- InGa5N6 (Cm, No. 8), +1% (001) biaxial strain, out-of-plane dimension fixed: SevenNet-0 (machine-learned potential) strain energy E_s 2.916 meV atom⁻¹, average in-plane stress (tensile positive) 3.691 GPa